Computed values

DD-RSH-CAM run on double perovskite Sr₂AlTaO₆ (space group No. 225), Pb substituting for Ta (Pb_Ta), 1 out of 4 (remark: doubtful) finished: total magnetic moment per cell = 1 μ_B
OFR2 run on ordered Hg₀.₂₅Zn₀.₇₅S₀.₇₅Te₀.₂₅ (space group No. 160), neutral S vacancy defect (Vac_S) (site 1 of 3), 32-site supercell (remark: doubtful: the moment doesn't fit the electron count, so bands are partly filled on this k-mesh) finished: total magnetic moment per cell = 1.411 μ_B, largest single-site spin moment (m_max) = 0.104 μ_B
r²SCAN+D3(BJ) run on SrH4O2Cl2 (space group C2/c), Se substituting for Cl, 1 in 8 finished: total magnetic moment per cell = 1 μ_B, largest single-site spin moment (m_max) = 0.448 μ_B
GGA-PBEsol run on TiVO₃ (space group No. 1), Pt substituting for Ti (Pt_Ti) (site 3 of 4), 1 out of 8 (remark: not the ground state; doubtful: two programs disagree under PBEsol) finished: total magnetic moment per cell = 8.988 μ_B
r²SCAN run on AgFeZr₂F₁₁ (space group No. 12), Sc substituting for Zr (Sc_Zr), 1 out of 4 finished: total magnetic moment per cell = 9 μ_B, largest single-site spin moment (m_max) = 3.957 μ_B
GGA-PBEsol run on GaAl₆P₆As (space group No. 160), neutral Al vacancy defect (Vac_Al) (site 3 of 6), 42-site supercell (remark: doubtful: the moment doesn't fit the electron count, so bands are partly filled on this k-mesh) finished: total magnetic moment per cell = 0.753 μ_B, largest single-site spin moment (m_max) = 0.240 μ_B
BEEF-vdW run on ordered In₀.₁₂₅Ga₀.₇₅Al₀.₁₂₅N (space group No. 216), neutral Cu interstitial defect (Cuᵢ), 32-site supercell (remark: doubtful) finished: total magnetic moment per cell = 0.207 μ_B, largest single-site spin moment (m_max) = 0.014 μ_B
rVV10 run on beta-GaSe (space group P63/mmc), Ti substituting for Ga, 1 in 16 finished: total magnetic moment per cell = 1 μ_B, largest single-site spin moment (m_max) = 0.688 μ_B